Simulation summary

Q: What does r2SCAN meta-GGA give for an O atom (neighbours Ga at 1.86 Å (which has 4 O), Ga at 1.94 Å (3 O), Zn at 1.94 Å (4 O); 3.08 Å from the defect) at an O vacancy (charge 0; the missing O was bonded to 1 Ga and 2 Zn; nearest metals Ga at 1.4 Å, Zn at 1.6 Å, Zn at 2.2 Å, Ga at 3.1 Å and Ga at 3.5 Å) in amorphous ternary oxide containing gallium and zinc in a mole ratio of 1 to 1 (remark: not checked against measurements; a learned potential made the glass; with the core hole its sign may differ)?
A: The initial-state O 1s binding energy relative to the average for oxygen in the defect-free film is 0.03 eV and the initial-state O 1s core-level binding energy shift relative to the same atom in the defect-free structure is -0.42 eV.

Q: What does ωB97X-D3(BJ) give for the product-side complex along the gas-phase abstraction path from VCl4 + SiH3 to VCl3 + SiH3Cl (triplet state)?
A: The molar entropy at 298 K and 1 bar referenced to the isolated reactants is -134.7 J/(mol K), the sum of Hirshfeld charges on the atoms of the first reactant is -0.23 e and the integrated spin density on the atoms of reactant 1 is 1.99.

Q: What does harmonic free energies on r2SCAN+rVV10//rev-vdW-DF2 give for an adlayer of NH3 on W(110) (1.14 nm² cell) (remark: rough, and ignores reactions)?
A: The equilibrium coverage at 200 °C and 10 Pa NH3 is 0.9 per nm², the equilibrium coverage at 300 °C and 10 Pa NH3 is 0.0 per nm² and the equilibrium coverage at 400 °C and 10 Pa NH3 is 0.0 per nm².

Q: What does B2GP-PLYP-D3(BJ)//ωB97X-D3(BJ) give for ion-pair production in the gas phase (e + TiF3(OH) → TiF3⁺ + OH⁻ + e) (remark: not checked against measurements)?
A: The 0 K thermochemical threshold energy is 12.21 eV.

Task: estimate the DD-PBE0 on HSE06 geometries result for a complex of an aluminum vacancy and fluorine substituting for oxygen in alpha-Al2O3 (charge -1, spin 1/2, about C1 symmetry, nucleus: Al with 6 O at 1.85 to 1.97 Å, 4.01 Å from the atom with the most spin) (remark: the isotropic part lacks core polarization).
Answer: isotropic ²⁷Al HFCC 5.37 MHz and ²⁷Al dipolar hyperfine coupling b (A∥ = a_iso + 2b) 1.63 MHz

Q: What does harmonic transition-state theory on optB88-vdW//rev-vdW-DF2 give for SiF3CH3* → CH3* + SiF3* on Ru(0001) (remark: the same calculation in rev-vdW-DF2 missed its lab check on barriers)?
A: The log10 kf(200 °C) in s⁻¹ is 2.1, the log10 kf(300 °C) in s⁻¹ is 3.6, the log10 kf(400 °C) in s⁻¹ is 4.7, the log10 kb (s⁻¹ per site, unit coverages) at 300 °C is -1.1 and the reactive sticking coefficient at 300 °C (log10) is -8.6.

Q: What does a collision-limit estimate on r2SCAN-D4//PBE0-D3(BJ) give for the gas-phase reaction BCl2(NSi2H6) → BCl2 + NSi2H6 (NSi2H6: disilylamido) (remark: not checked against measurements)?
A: The log10 of the upper limit to the high-pressure-limit rate constant (s⁻¹) at 200 °C is -37.6, the log10 of the upper limit to the high-pressure-limit rate constant (s⁻¹) at 300 °C is -27.5 and the log10 of the upper limit to the high-pressure-limit rate constant (s⁻¹) at 400 °C is -20.5.

Task: estimate the ωB97M-V without VV10//ωB97X-D3(BJ) result for gaseous tBuSH (name: tert-butanethiol).
Answer: total dipole moment 1.62 D

Task: estimate the rev-vdW-DF2//r2SCAN+rVV10 result for the removal of one surface atom as RuO4(g) on initially clean RuAl(110) after adsorption of 12.0 O atoms per nm² (1.00 nm² surface cell) (remark: not checked against measurements; a rebuilt layer, which a real surface needn't reach; an upper bound; r2SCAN+rVV10's magnetism here may be an artefact; this coverage is unstable against its neighbours, or a lower structure was missed).
Answer: E_removal (easiest site found, any ligands from the surface) 12.26 eV

Task: estimate the transition-state theory on rev-vdW-DF2//r2SCAN+rVV10 result for the reaction Ge-H* + Ru(tmm)(CO)3 → Ge-Ru(CO)3(tmm·H)* (Ru(tmm)(CO)3 = tricarbonyl(trimethylenemethane)ruthenium) on dimerized (100) face of Si0.5Ge0.5 (2×1 reconstruction, every dimer atom singly H-terminated) (1.22 nm² periodic slab, gas held at 10 Pa) (remark: this method missed its lab check on sticking probabilities; from a constrained structure, not a true saddle; one random arrangement of the alloy; with estimated vibrations).
Answer: log10 of the net rate per site in s⁻¹ at 150 °C, ignoring competing reactions -13.2, log10 of the net rate per site in s⁻¹ at 250 °C, ignoring competing reactions -10.8, log10 of the net rate per site in s⁻¹ at 350 °C, ignoring competing reactions -9.2 and log10 of the net rate per site in s⁻¹ at 450 °C, ignoring competing reactions -8.3

Q: What does DFT (PBEsol) give for TaN [P-6m2] (WC-type phase, under pure shear stress on (10-10) along [-12-10]) (remark: not checked against measurements)?
A: The engineering shear strain γm corresponding to the stress maximum is 28 %.

Task: estimate the transition-state theory on r2SCAN-D4//PBE0-D3(BJ) result for the gas-phase reaction TaI5 + H2O → TaI4(OH) + HI (remark: not checked against measurements; the barrier from the reactants' complex may be much higher).
Answer: base-10 logarithm of the per-molecule reaction rate in s⁻¹ at 200 °C and p(co-reactant) = 100 Pa 2.0, base-10 logarithm of the per-molecule reaction rate in s⁻¹ at 300 °C and p(co-reactant) = 100 Pa 2.1 and base-10 logarithm of the per-molecule reaction rate in s⁻¹ at 400 °C and p(co-reactant) = 100 Pa 2.2

Q: What does r2SCAN+rVV10 give for an inhibitor layer of pivalic acid (bound by tBuCOOH + NH2* → C5H9O2* + NH3) on amorphous Si3N4, surface groups: 4.3 NH2/nm² + 4.3 NH/nm² (supercell area 1.16 nm², surface density 0.9 molecules per nm²) (remark: one patch of a glass that a learned potential made; the slab has a lower form)?
A: The surface coverage θ from the molecules' van der Waals radii is 0.26, the largest pinhole diameter is 8.4 angstrom and the mean height of the topmost atoms of the molecules above the surface is 3.8 angstrom.

Q: What does r2SCAN+rVV10 give for the reaction O-H* + TiBr4 → O-TiBr3* + HBr on amorphous SiO2 film surface with an areal OH density of 4.1/nm² (1.45 nm² supercell) (remark: this method missed its lab check on barriers; a higher saddle may lie on the way; a lower path may exist; one patch of a glass that a learned potential made; the adsorbed and transition states count from slightly different forms of the surface; the slab has a lower form)?
A: The transition-state energy relative to the adsorbed state is 0.52 eV.

Q: What does PBE0-D3(BJ)//ωB97X-D3(BJ) give for the gas-phase ion-pair formation e⁻ + WCp(CO)2 → W(CO)2⁺ + Cp⁻ + e⁻ (remark: not checked against measurements; a ground state's spin is unsure)?
A: The 0 K thermochemical threshold energy is 10.46 eV.

Q: What does LAK ΔSCF on r2SCAN geometries give for an O atom (of a hydroxyl; neighbours Zn at 2.00 Å (which has 4 O), Zn at 2.11 Å (4 O), Zn at 2.14 Å (4 O); H at 0.972 Å; 0.97 Å from the defect) at interstitial H (charge +1; as a hydroxyl; nearest metals Zn at 2.4 Å, Zn at 2.5 Å, Zn at 2.5 Å, Zn at 2.6 Å and Zn at 2.6 Å) in amorphous Ga-Zn oxide (Ga:Zn = 1:5) (remark: a learned potential made the glass; without the cell's charged background, about 0.2 eV higher per unit of positive charge)?
A: The O 1s core-level shift (CLS) from the mean O binding energy in the pristine film is 1.62 eV.